Formula	Case	Functional	Remark	Smallest bond length between O of the adsorbate and Ru of the surface [Å]	d(C–H) in the adsorbate [Å]	d(C–O) in the adsorbate [Å]
CH3O adsorbed on Ru(10-15) precovered with 8.9 O per nm²	1.35 nm² cell	rev-vdW-DF2	the layer rearranges into a higher form than its reference, and a lower one may exist; the search may have missed a lower arrangement of the layer	2.05	1.10	1.44